tetragonal SrHfO3 in I4/mcm, K substituting for Sr, 1 in 6 by r²SCAN -> lattice constant a 5.767 Å, lattice constant c 8.295 Å, change in volume per atom 0.844 %
Co2Al3 in I4/mmm, Co-site Cu, substitution level 1/10 by PBEsol+DMFT -> largest lasting moment of a d shell in the paramagnet 0.349 μB, largest instantaneous moment of a d shell 1.349 μB
rutile VO2 in P4_2/mnm, O-site Se, 25% Se doping by PBEsol -> density of states within about 0.4 eV of the Fermi level 0.549 states/eV per atom, spin polarisation near the Fermi level 64.92 %, net spin moment of the cell 2 μB, largest spin moment on one atom 0.995 μB
Co2Pt2Ni3 in C2/m by HSE12s -> density of states within about 0.2 eV of the Fermi level 0.302 states/eV per atom, spin polarisation near the Fermi level -33.55 %, largest spin moment on one atom 2.505 μB
Fr2AgBiI6 in Fm-3m, Bi-site Ge, substitution level 1/4 by PBEsol -> calculated gap between filled and empty levels 0.000 eV
VSn2S6 in R-3, sheet, 1 layer by PBEsol+DMFT -> largest lasting moment of a d shell in the paramagnet 0.572 μB, largest instantaneous moment of a d shell 1.817 μB, mass enhancement of the quasiparticles 1.476
WZnAl2 in I-4m2, (100) slab, film thickness 3.7 Å by r²SCAN -> work function 4.0 eV
TiVO4 in Pmc21 by HSE06 -> energy of formation -2.9 eV per atom